Computed values

formula & space group & system & method & magnetic moment of Os at the site nearest the fault plane [Bohr magnetons] & local magnetic moment on Os in the bulk-like region away from the fault [Bohr magnetons] \\
\hline
cubic Au & No. 225 & Os substituting for Au at the unstable stacking fault for 1/6[11-2] slip on (111) & DFT (r2SCAN) & 1.37 & 1.09 \\